LaCuTe (P-6m2), on the lattice of LaPdTe | rev-vdW-DF2 | lowest Γ-point phonon frequency excluding acoustic modes (imaginary reported as negative): -87.03 cm^-1
Mg2Zn2SSe3 (P3m1), -1% uniaxial strain along [11-20] | SevenNet-0 (machine-learned potential) | volume: 24.3 Å3/atom
AgCuCdSiTe4 (I-4) | r2SCAN+SOC | volume: 29.7 Å3/atom
orthorhombic Nb2CSi (Imm2) | r2SCAN+rVV10+SOC (remark: doubtful: the cells may differ in a second way, such as a distortion that only some of them made, so their differences needn't come from the stated change) | DOS within ~0.2 eV of E_F: 0.266 states/eV per atom | ⟨v_F⟩: 2.702 10⁵ m/s